With r2SCAN+U+rVV10, we obtain for tetragonal CoCs4O4 in I-42m, tetragonal a shortest Co–O bond length of 1.81 angstrom and a shortest Cs–O bond length of 2.73 angstrom.
Calculations on rhombohedral Ac2GeAt2 in R-3m, rhombohedral with r2SCAN+rVV10 yield a m_e* (∥ ab) of 0.32 m0.
With r2SCAN meta-GGA, we obtain for orthorhombic Au2Sc3Y in Pmc21, orthorhombic a plasma energy ħω_p of 1.94 eV, an rms band velocity at the Fermi level of 2.32 ×10⁵ m/s, a ρλ of 35.2 ×10⁻¹⁶ Ω m², a ħω_p,min of 1.53 eV, a maximum plasma frequency of 2.41 eV and a figure of merit ρλ along the optimal transport axis of 26.8 ×10⁻¹⁶ Ω m².
With r2SCAN meta-GGA, we obtain for tetragonal Ga8CoGd2 in P4/mmm, tetragonal a bulk modulus of 84 GPa.
Calculations on CuAg3Zn12 in P4/mmm with r2SCAN meta-GGA yield a R(450 nm) of 78 %, a R(550 nm) of 79 %, a R(633 nm) of 79 % and a R(650 nm) of 79 %.
Calculations on RbKPdSe2 in Imm2 with r2SCAN+rVV10 yield a formation energy per atom of -1.04 eV/atom.
With r2SCAN meta-GGA, we obtain for rhombohedral In3Rh3Mg in R-3m, rhombohedral a Rh 4d electron count per atom (filled states) of 8.6, a mean energy of the filled rhodium 4d states measured from the Fermi level of -2.49 eV, an In 5s electron count per atom (filled states) of 1.1, a mean energy of the filled indium 5s states measured from the Fermi level of -6.53 eV, an In 5p electron count per atom (filled states) of 2.1 and a mean energy of the filled indium 5p states measured from the Fermi level of -3.63 eV.
With r2SCAN+U, we obtain for trigonal VSnMnF6 in P-31c, trigonal a Curie point of 15 K, a T_MF of 33 K, a θ_CW of -28 K, a magnon bandwidth W of 5.7 meV, a spin-wave stiffness constant D of 16 meV Å² and an exchange constant A of 0.09 pJ/m.
Calculations on monoclinic TcNa3KO5 in C2/m, monoclinic with r2SCAN meta-GGA yield a volume per atom of 14.4 A^3/atom.
With r2SCAN meta-GGA, we obtain for tetragonal GaAgLa4 in P4/mcc, tetragonal a La 5d projected DOS at the Fermi level (states/eV per La atom) of 1.25, a La 4f projected DOS at the Fermi level (states/eV per La atom) of 0.13, an Ag 4d projected DOS at the Fermi level (states/eV per Ag atom) of 0.042, a Ga 4s projected DOS at the Fermi level (states/eV per Ga atom) of 0.030 and a Ga 4p projected DOS at the Fermi level (states/eV per Ga atom) of 0.38.
Calculations on rhombohedral Co3TeO6 in R3, rhombohedral with r2SCAN+U yield a bulk-to-shear modulus ratio of 2.69, a longitudinal sound velocity of 6.43 km/s, a transverse speed of sound of 3.21 km/s, a mean sound velocity v_m of 3.60 km/s, a Debye temperature T_D of 484 K and an amorphous limit of the lattice thermal conductivity of 1.5 W m-1 K-1.
Calculations on Sc2Ru5B4 in Pbam with r2SCAN meta-GGA yield a formation energy per atom of -0.68 eV/atom.
With r2SCAN meta-GGA, we obtain for orthorhombic PdNbP2 in Pnma, orthorhombic an ε_1 at 633 nm of 3.1 and an imaginary relative permittivity (2nk) at 633 nm of 20.
With r2SCAN meta-GGA, we obtain for tetragonal UY3N4 in I4/mmm, tetragonal a formation energy per atom of -1.85 eV/atom.
Calculations on orthorhombic In3Sr in Pmmn, orthorhombic with r2SCAN meta-GGA yield a L* value of 84, a redness (a*) of -1, a colour coordinate b* of -1 and a C* (CIELAB color) of 1.
With r2SCAN meta-GGA, we obtain for triclinic Bi14O24Se in P1, triclinic a Bi 6s electron count per atom (filled states) of 1.7, a centre of gravity of the occupied Bi 6s states with respect to the top of the valence band of -8.02 eV, a Bi 6p electron count per atom (filled states) of 1.4, a centre of gravity of the occupied Bi 6p states with respect to the top of the valence band of -3.23 eV, a Se 4p electron count per atom (filled states) of 1.4 and a centre of gravity of the occupied Se 4p states with respect to the top of the valence band of -6.12 eV.